Simulation summary

When a (11-20)-oriented Rb3K2AgSb2 surface [R-3m, #166] (9.1 Å film) is calculated with GGA-PBEsol, the ionization potential is 2.8 eV.
We ran r2SCAN+D3(BJ) on a sheet of GaAlS3 [Cmc21] (1 layer) and found that its ionization potential is 7.1 eV.
We ran HSE on a sheet of Cu2CrSe4 [I-42m] (2 layers) and found that its ionization potential is 5.4 eV.
We ran r2SCAN+rVV10 on a (11-20)-oriented YAgOSe surface [R-3m, #166] (5.9 Å film) (remark: doubtful: the cells may differ in a second way, such as a distortion that only some of them made, so their differences needn't come from the stated change) and found that its ionization potential is 5.0 eV.
When a (100)-oriented In2PSb surface [C2, #5] (17.5 Å film) is calculated with vdW-DF3-opt2, the ionization potential is 4.9 eV.
When a (010)-oriented LaTaN2O surface [Pmc21, #26] (11.3 Å film) is calculated with HSE, the ionization potential is 5.6 eV.
When the (100) surface of RbLi2F3 [I4/mmm] (3.8 Å film) is calculated with GGA-PBEsol, the ionization potential is 6.9 eV.
When a (11-20)-oriented InZnVF6 surface [P312, #149] (5.3 Å film) is calculated with HSE, the ionization potential is 6.7 eV.
We ran HSE on the (010) surface of LiFeAl2O6 [C2/m] (16.8 Å film) (remark: not the ground state) and found that its ionization potential is 7.4 eV.
We ran HSE12s on a (110)-oriented half-Heusler ZrIrAs surface (4.3 Å film) and found that its ionization potential is 3.8 eV.
We ran HSE on a (100)-oriented CaLa2ThN4 surface [I4/mmm, #139] (10.2 Å film) and found that its ionization potential is 3.2 eV.
When a sheet of TiMo4S8Se2 [Cm] (1 layer) is calculated with r²SCAN (remark: doubtful), the ionization potential is 5.9 eV.
We ran HSE on the (010) surface of ZnSe [Pmmn] (12.3 Å film) and found that its ionization potential is 6.2 eV. When ZnSe (F-43m) is measured, the ionisation energy is 6.82 eV (vacuum-cleaved surface).
We ran HISS on a neutral F vacancy (site 1 of 3) in a sheet of Ge2SnF8 (33-atom cell) (remark: doubtful) and found that its ionization potential is 6.8 eV.
When a slab cut parallel to the (110) plane of KNa2P (about 8 Å thick (on the ordered crystal's own axes), with Li for the outermost Na) is calculated with HSE12, the ionization potential is 3.5 eV.
When the (100) facet of europium hydride bromide (EuHBr) [P4/nmm, #129] (4.1 Å film) is calculated with HISS, the ionization potential is 5.3 eV.
We ran EV93 on an ultrathin sheet of aluminium sulfide (Al2S3) and found that its ionization potential is 6.6 eV.
We ran GGA-PBEsol on the (110) surface of Ba5Bi2O2 [C2/m] (10.3 Å film) and found that its ionization potential is 3.2 eV.
When the (010) surface of HgZn4SeTe4 [Cm] (8.6 Å film) is calculated with GGA-PBEsol, the ionization potential is 5.2 eV.
We ran WC on the (100) surface of HfGeO4 [P-421m] (4.6 Å film) and found that its ionization potential is 7.7 eV.
When the (110) facet of copper metavanadate (CuV2O6) [P-1, #2] (6.4 Å film) is calculated with r²SCAN, the ionization potential is 7.7 eV.
We ran r²SCAN on a slab cut parallel to the (101) plane of La3Ti2N6 (about 8 Å thick (on the ordered crystal's own axes), with V for the outermost Ti) and found that its ionization potential is 4.2 eV.
We ran r2SCAN+D3(BJ) on a (11-20)-oriented KLiRhF6 surface [P312, #149] (10.5 Å film) and found that its ionization potential is 7.1 eV.
When a (11-20)-oriented NaTbS2 surface [R-3m, #166] (7.9 Å film) is calculated with HSE, the ionization potential is 5.4 eV.